First-principles data

[r²SCAN] C interstitial solute at the 22° (10 -9 -1 7)/(5 -11 6 7) asymmetric GB in hcp-Ru, position 2 in the MLIP stability order of 101 sites (most stable = 1), coverage of 0.84 solute atoms per nm² (remark: the solute changed the boundary's structure): nearest-neighbor C-Ru distance (shortest) = 1.95 Å, Q_Bader of solute C = -0.78 e, Voronoi volume of the C solute = 9.9 Å^3